crystal	symmetry	functional	Tc with μ* = 0.10 [K]	Tc with μ* = 0.16 [K]
CaPtSi3	I4mm	PBEsol+SOC	1.3	0.26
orthorhombic ZrTi<sub>3</sub>N<sub>4</sub>	#65	r2SCAN	17	10
tetragonal HfZr<sub>4</sub>C<sub>5</sub>	#139	PBEsol+SOC	0.00	0.00
aurostibite (gold diantimonide)	-	PBEsol+SOC	0.59	0.13
ZrNi4P2	P42/mnm	r2SCAN	1.2	0.20
cubic Co<sub>2</sub>PdTe<sub>4</sub>	#227	r2SCAN	0.18	0.00
B2 MgAu	-	PBEsol+SOC	0.43	0.00
orthorhombic YRh<sub>3</sub>Si<sub>2</sub>	#74	r2SCAN	0.00	0.00
YAgSb2	P4/nmm	PBEsol+SOC	0.12	0.00
tetragonal LiRh<sub>2</sub>Si<sub>2</sub>	#127	r2SCAN	0.38	0.00
orthorhombic IrIn<sub>2</sub>	#70	PBEsol+SOC	3.0	1.4
rhombohedral nickel subsulfide	-	r2SCAN	0.00	0.00
HfNb15	Pm-3m	PBEsol+SOC	18	14
Pt2Te3	R-3m	PBEsol+SOC	0.00	0.00
Sc4P3Se	Cmmm	r2SCAN	0.00	0.00
hexagonal YZn<sub>5</sub>	#191	r2SCAN	0.52	0.00